Y6C2NO3 (C2/m) by r2SCAN → N–neighbour distance averaged over the 6 closest atoms 2.432 Å, C–neighbour distance averaged over the 6 closest atoms 2.435 Å
Y₄Zr₂C₅N (Cm) by r2SCAN → N–neighbour distance averaged over the 6 closest atoms 2.430 Å, C–neighbour distance averaged over the 6 closest atoms 2.472 Å